{"formula": "interstitial H in amorphous InGaZnO4 (cooled at 270 K/ps)", "case": "168-atom sample no. 4", "xc": "r²SCAN + transition-state theory", "remark": "a learned potential made the glass; the activation energy is too high, to judge by measurements", "base-10 logarithm of the defect diffusivity in cm²/s at 100 °C in the +1 charge state": -19.9, "base-10 logarithm of the defect diffusivity in cm²/s at 200 °C in the +1 charge state": -16.1, "base-10 logarithm of the defect diffusivity in cm²/s at 300 °C in the +1 charge state": -13.6, "base-10 logarithm of the defect diffusivity in cm²/s at 400 °C in the +1 charge state": -11.9}